First-principles data

hexagonal Co$_6$ZrSiGe$_5$ (P-6m2), +1.5% [1-100] uniaxial strain, lateral dimensions fixed by PET-OMat-S (machine-learned potential) -> E$_{strain}$ 2.506 meV/atom, uniaxial stress (tension positive) 4.068 GPa